Computed values

1. Ag2PtSr2 (space group Cmcm, No. 63): r²SCAN unscreened free-carrier plasma energy ħω_p 4.02 eV, lowest unscreened intraband plasma energy over electric-field directions 3.34 eV, lowest-energy plasmon 6.67 eV, plasmonic quality factor −ε_1/ε_2 at 633 nm 0.40, solar absorptivity of the opaque material 47 %, fraction of daylight transmitted by a 10-nm-thick film 46 %
2. Sn4Ca (space group Cmcm, No. 63): r²SCAN unscreened free-carrier plasma energy ħω_p 5.79 eV, lowest unscreened intraband plasma energy over electric-field directions 5.00 eV, lowest-energy plasmon 13.11 eV, plasmonic quality factor −ε_1/ε_2 at 633 nm 1.1, solar absorptivity of the opaque material 22 %, fraction of daylight transmitted by a 10-nm-thick film 19 %
3. TaRh3Zn2 (space group Cmmm): r²SCAN unscreened free-carrier plasma energy ħω_p 2.73 eV, lowest unscreened intraband plasma energy over electric-field directions 2.30 eV, lowest-energy plasmon 14.19 eV, solar absorptivity of the opaque material 48 %, fraction of daylight transmitted by a 10-nm-thick film 23 %, hyperbolic bandwidth 0.00 eV
4. Hf5La (space group P-62m, No. 189): r²SCAN unscreened free-carrier plasma energy ħω_p 2.72 eV, lowest unscreened intraband plasma energy over electric-field directions 2.48 eV, lowest-energy plasmon 14.86 eV, plasmonic quality factor −ε_1/ε_2 at 633 nm 0.04, solar absorptivity of the opaque material 38 %, fraction of daylight transmitted by a 10-nm-thick film 18 %
5. Heusler Ga2IrLi: r²SCAN unscreened free-carrier plasma energy ħω_p 7.53 eV, lowest-energy plasmon 18.88 eV, plasmonic quality factor −ε_1/ε_2 at 633 nm 1.0, solar absorptivity of the opaque material 31 %, fraction of daylight transmitted by a 10-nm-thick film 48 %, mean imaginary dielectric constant ε₂ due to interband transitions at wavelengths of 800 to 2500 nm 18
6. In2Pd9Ti (space group P4/mmm, No. 123): r²SCAN unscreened free-carrier plasma energy ħω_p 3.55 eV, lowest unscreened intraband plasma energy over electric-field directions 2.65 eV, plasmonic quality factor −ε_1/ε_2 at 633 nm 0.27, solar absorptivity of the opaque material 36 %, fraction of daylight transmitted by a 10-nm-thick film 15 %, hyperbolic bandwidth 0.00 eV
7. InZnMg6Ba2 (space group R-3m, No. 166): r²SCAN unscreened free-carrier plasma energy ħω_p 2.54 eV, lowest unscreened intraband plasma energy over electric-field directions 1.80 eV, lowest-energy plasmon 9.35 eV, plasmonic quality factor −ε_1/ε_2 at 633 nm 0.38, solar absorptivity of the opaque material 36 %, fraction of daylight transmitted by a 10-nm-thick film 23 %
8. MgAg2Ge (space group P4/mmm): r²SCAN unscreened free-carrier plasma energy ħω_p 7.80 eV, lowest unscreened intraband plasma energy over electric-field directions 7.60 eV, lowest-energy plasmon 12.24 eV, plasmonic quality factor −ε_1/ε_2 at 633 nm 0.41, solar absorptivity of the opaque material 27 %, fraction of daylight transmitted by a 10-nm-thick film 21 %
9. TiSb2 (space group Pnma, No. 62): r²SCAN unscreened free-carrier plasma energy ħω_p 1.81 eV, lowest unscreened intraband plasma energy over electric-field directions 1.42 eV, lowest-energy plasmon 17.00 eV, solar absorptivity of the opaque material 43 %, fraction of daylight transmitted by a 10-nm-thick film 13 %, hyperbolic bandwidth 0.00 eV
10. Mn4CrV5 (space group P4/mmm, No. 123): r²SCAN unscreened free-carrier plasma energy ħω_p 3.89 eV, lowest unscreened intraband plasma energy over electric-field directions 3.29 eV, lowest-energy plasmon 12.91 eV, solar absorptivity of the opaque material 45 %, fraction of daylight transmitted by a 10-nm-thick film 22 %, hyperbolic bandwidth 0.00 eV
11. Al16Ni3Hf4 (space group P4/mmm, No. 123): r²SCAN unscreened free-carrier plasma energy ħω_p 3.82 eV, lowest unscreened intraband plasma energy over electric-field directions 3.19 eV, lowest-energy plasmon 16.56 eV, plasmonic quality factor −ε_1/ε_2 at 633 nm 0.02, solar absorptivity of the opaque material 39 %, fraction of daylight transmitted by a 10-nm-thick film 21 %
12. Co7Zn (space group Fm-3m): r²SCAN unscreened free-carrier plasma energy ħω_p 5.11 eV, lowest-energy plasmon 11.84 eV, plasmonic quality factor −ε_1/ε_2 at 633 nm 0.66, solar absorptivity of the opaque material 29 %, fraction of daylight transmitted by a 10-nm-thick film 25 %, mean imaginary dielectric constant ε₂ due to interband transitions at wavelengths of 800 to 2500 nm 57
13. RhZrGe (space group Pnma, No. 62): r²SCAN unscreened free-carrier plasma energy ħω_p 3.04 eV, lowest unscreened intraband plasma energy over electric-field directions 2.61 eV, lowest-energy plasmon 19.59 eV, solar absorptivity of the opaque material 48 %, fraction of daylight transmitted by a 10-nm-thick film 24 %, hyperbolic bandwidth 0.00 eV
14. Sn2PdRhBa (space group P4/nmm, No. 129): r²SCAN unscreened free-carrier plasma energy ħω_p 3.97 eV, lowest unscreened intraband plasma energy over electric-field directions 2.95 eV, lowest-energy plasmon 11.77 eV, plasmonic quality factor −ε_1/ε_2 at 633 nm 0.60, solar absorptivity of the opaque material 40 %, fraction of daylight transmitted by a 10-nm-thick film 36 %
15. CuPd6Y (space group P4/mmm, No. 123): r²SCAN unscreened free-carrier plasma energy ħω_p 4.13 eV, lowest unscreened intraband plasma energy over electric-field directions 3.82 eV, plasmonic quality factor −ε_1/ε_2 at 633 nm 0.01, solar absorptivity of the opaque material 40 %, fraction of daylight transmitted by a 10-nm-thick film 27 %, hyperbolic bandwidth 0.00 eV
16. Mg6AuIn2 (space group P-62m): r²SCAN unscreened free-carrier plasma energy ħω_p 5.37 eV, lowest unscreened intraband plasma energy over electric-field directions 4.85 eV, lowest-energy plasmon 10.74 eV, plasmonic quality factor −ε_1/ε_2 at 633 nm 0.94, solar absorptivity of the opaque material 23 %, fraction of daylight transmitted by a 10-nm-thick film 15 %